N_O in baddeleyite (ZrO2) (on the O site with 3 Zr neighbours at a mean 2.09 Å, net spin 1 μB at charge +2 and 0 μB at charge +1, in a metastable form at charge +1) was studied in r²SCAN + one-dimensional multiphonon theory with HSE06 coupling (remark: it has rearranged away from the named sites; one charge is never the lowest (negative U); the host also self-traps holes; such values missed their lab check badly, and real capture can be far faster), where its direct multiphonon hole capture cross-section at 300 K, charge state +1 equals 9.8e-20 cm².
Sc_Ti in anatase TiO2 (net spin 0 μB at charge +1 and 1 μB at charge 0) was studied in HISS + one-dimensional multiphonon theory with HSE06 coupling (remark: the same atoms are lower as another defect; the spin is unsure; may be a broken-symmetry spin state; the carrier changes its orbital on the way; the host also self-traps holes; from an extrapolated curve; such values missed their lab check badly, and real capture can be far faster), where its direct multiphonon hole capture cross-section at 300 K, charge state 0 equals 1e-14 cm².
Rh on Ti's site in tetragonal SrTiO3 in I4/mcm (net spin 2 μB at charge +1 and 1 μB at charge 0) was studied in HISS + one-dimensional multiphonon theory with HSE06 coupling (remark: depends on the cell's size; may include a distortion of the host itself; from an extrapolated curve; other routes probably dominate; such values missed their lab check badly, and real capture can be far faster), where its electron-capture cross section of the +1 charge state at 300 K, direct multiphonon process equals 3e-24 cm².
In_P in cubic InP in F-43m, No. 216 (net spin 2 μB at charge +2 and 3 μB at charge +1) was studied in r²SCAN + one-dimensional multiphonon theory with HSE06 coupling (remark: the spin is unsure; such values missed their lab check badly, and real capture can be far faster), where its direct multiphonon hole capture cross-section at 300 K, charge state +1 equals 2.1e-16 cm².
Al on Ga's site next to interstitial F in InGaZnO4 in P2/m (with its cations ordered, net spin 1 μB at charge 0 and 0 μB at charge -1) was studied in DD-r²SCAN + one-dimensional multiphonon theory with HSE06 coupling (remark: the carrier changes its orbital on the way; from an extrapolated curve; near or past the s-wave limit, so it only shows fast capture; such values missed their lab check badly, and real capture can be far faster), where its direct multiphonon hole capture cross-section at 300 K, charge state -1 equals 5.7e-13 cm².
V_O in alpha-quartz GeO2 (net spin 0 μB at charge +2 and 1 μB at charge +1) was studied in HSE06 + one-dimensional multiphonon theory (remark: one charge is never the lowest (negative U); one vibration describes it poorly; from an extrapolated curve; other routes probably dominate; such values missed their lab check badly, and real capture can be far faster), where its electron-capture cross section of the +2 charge state at 300 K, direct multiphonon process equals 2e-18 cm², its electron-capture cross section of the +2 charge state at 150 K, direct multiphonon process equals 4.9e-24 cm², its electron-capture cross section of the +2 charge state at 450 K, direct multiphonon process equals 1.6e-16 cm², its nonradiative electron capture coefficient at 300 K, direct multiphonon emission, for a center initially in charge state +2 equals 3.6e-11 cm³/s and its apparent activation energy for thermally activated electron capture, from σn(T) near 300 K, capture at charge +2 equals 0.34 eV.
Within DD-r²SCAN + one-dimensional multiphonon theory with HSE06 coupling, Li on Ga's site next to Mg on Ga's site in wurtzite GaN in P63mc (net spin 1 μB at charge -2 and 0 μB at charge -3) (remark: the pair isn't bound at some charges; such values missed their lab check badly, and real capture can be far faster) is found to have an electron-capture cross section of the -2 charge state at 300 K, direct multiphonon process of 1.4e-20 cm².
C_i in diamond cubic Si in Fd-3m, No. 227 (net spin 1 μB at charge +1 and 0 μB at charge 0) was studied in DD-r²SCAN + one-dimensional multiphonon theory with HSE06 coupling (remark: other routes probably dominate; such values missed their lab check badly, and real capture can be far faster), where its electron-capture cross section of the +1 charge state at 300 K, direct multiphonon process equals 1e-23 cm².
Within DD-r²SCAN + one-dimensional multiphonon theory with HSE06 coupling, Mn_Sn in rutile SnO2 in P42/mnm, No. 136 (net spin 4 μB at charge +1 and 3 μB at charge 0) (remark: from an extrapolated curve; near or past the s-wave limit, so it only shows fast capture; such values missed their lab check badly, and real capture can be far faster) is found to have a direct multiphonon hole capture cross-section at 300 K, charge state 0 of 9.8e-14 cm².
O_i in hexagonal La2O3 in P-3m1, No. 164 (net spin 1 μB at charge +1 and 0 μB at charge 0) was studied in HISS + one-dimensional multiphonon theory with HSE06 coupling (remark: one charge is never the lowest (negative U); the carrier changes its orbital on the way; the host also self-traps holes; from an extrapolated curve; other routes probably dominate; such values missed their lab check badly, and real capture can be far faster), where its direct multiphonon hole capture cross-section at 300 K, charge state 0 equals 2.5e-18 cm².
Sr_Hf in HfO2 in Pca21, No. 29 (net spin 1 μB at charge -1 and 0 μB at charge -2) was studied in DD-r²SCAN + one-dimensional multiphonon theory with HSE06 coupling (remark: one charge is never the lowest (negative U); from an extrapolated curve; near or past the s-wave limit, so it only shows fast capture; such values missed their lab check badly, and real capture can be far faster), where its direct multiphonon hole capture cross-section at 300 K, charge state -2 equals 1.5e-13 cm².
A V_In-Sn_In pair in bixbyite In2O3 in Ia-3, No. 206 (on the In site with 6 O neighbours at a mean 2.18 Å and the In site with 6 O neighbours at a mean 2.19 Å, net spin 2 μB at charge +2 and 1 μB at charge +1) was studied in r²SCAN + one-dimensional multiphonon theory with HSE06 coupling (remark: one charge would lose its carrier to a band; the host also self-traps holes; the repulsion is overstated; such values missed their lab check badly, and real capture can be far faster), where its direct multiphonon hole capture cross-section at 300 K, charge state +1 equals 3.6e-23 cm².